Fr2 I4 Sn1, slab cut parallel to the (100) plane, with a thickness of about 12 Å, orientation given in the ordered crystal's own axes by HISS → calculated bandgap energy 2.04 eV
lutetium polonide (LuPo) (Fm-3m, no. 225), (110) face, 13.0 Å thick film by DFT-PBEsol → calculated bandgap energy 0.00 eV
Ag1 Al1 Co2 (P-6m2, no. 187), (11-20) face, 8.0 Å thick film by r2SCAN+rVV10 → calculated bandgap energy 0.00 eV
Y3Pt2AgIn3 (P-62m) by DFT-HSE06 → calculated bandgap energy 0.00 eV
Ta3WRu2 (P4/mmm), (101) surface, 12.0 Å film by DFT-r2SCAN → calculated bandgap energy 0.00 eV
Nb1 Pd8, slab cut parallel to the (100) plane, approximately 8 Å thick, {110} in cubic notation, with platinum replacing the outermost palladium by DFT-r2SCAN → calculated bandgap energy 0.00 eV
Cu1 Ge2 Pd8 (Immm, no. 71), (001) face, 17.2 Å thick film by SOGGA → calculated bandgap energy 0.00 eV
Be3 Mn4 O12 Se1 Si3 (P-43n, no. 218) by DFT-HSE06 (remark: not the ground state) → calculated bandgap energy 4.01 eV
In4 Sn1 Te5 (I4/mmm, no. 139), (100) face, 8.8 Å thick film by DFT-HSE06 → calculated bandgap energy 0.00 eV
silver orthosilicate (Ag4SiO4) (P4_2/n, no. 86), (001) face, 4.6 Å thick film by DFT-HSE06 → calculated bandgap energy 1.67 eV
Pd2Cu7Sn3 (Imm2) by DFT-HSE06 → calculated bandgap energy 0.00 eV
B1 In3 N1 P3 (Cm, no. 8) by DFT-HSE06 → calculated bandgap energy 0.71 eV
NaGeBiTe3 (P3m1), (11-20) surface, 8.6 Å film by DFT-HSE06 → calculated bandgap energy 1.44 eV
BaWN3 (C2/m), (110) surface, 14.9 Å film by DFT-PBEsol → calculated bandgap energy 1.17 eV
TaNbMo2As8 (Pm) by DFT-PBEsol → calculated bandgap energy 0.00 eV
Ac1 Bi2 Li2 Rb1 (P-3m1, no. 164), (11-20) face, 7.3 Å thick film by DFT-HSE06 → calculated bandgap energy 0.98 eV
Ti3GaN (P4/mbm), (100) surface, 11.3 Å film by DFT-HSE06 → calculated bandgap energy 0.00 eV
Au1 Ru2 Y3 (P4/mmm, no. 123), (110) face, 7.2 Å thick film by HISS → calculated bandgap energy 0.00 eV
Ca5Au4In (P4/mmm) by DFT-PBEsol → calculated bandgap energy 0.00 eV
Al5 Co2 Ni1 Ru2 (R-3m, no. 166), (11-20) face, 8.2 Å thick film by DFT-r2SCAN → calculated bandgap energy 0.00 eV
Ni2GaP, (010) film, about 8 Å thick (on the ordered crystal's own axes), with As for the outermost P by PBEsol+DMFT → calculated bandgap energy 0.00 eV
Ag1 Cs1 K1 Sb1 (Ama2, no. 40) by DFT-HSE06 → calculated bandgap energy 1.77 eV
Al2 As5 B1 Ga2 (R3m, no. 160), (11-20) face, 5.8 Å thick film by HISS → calculated bandgap energy 0.72 eV
Al1 Au1 Sc1 Zn1 (F-43m, no. 216) by DFT-HSE06 → calculated bandgap energy 0.00 eV